Computed values

Task: estimate the rev-vdW-DF2 result for the band of the umbrella of SiH3 bonded to Si (2 modes per cell) at the reacting site after the step Si2H6(g) → SiH3* + SiH3* (at the two atoms of one dimer (bare Si and bare Si)) on otherwise H-terminated Si(001)-2×1 (2.4 nm² cell) (remark: not checked against measurements; the product may have lower forms).
Answer: infrared intensity I⊥ (per cell, field perpendicular to the surface plane) 190 km/mol